With r2SCAN meta-GGA, we obtain for the (11-20) face of rubidium scandium oxide (RbScO2) (P63/mmc, no. 194) (6.6 Å thick film) (remark: doubtful: it includes the strain energy of another functional's geometry) a specific surface energy of 0.8 J/m^2.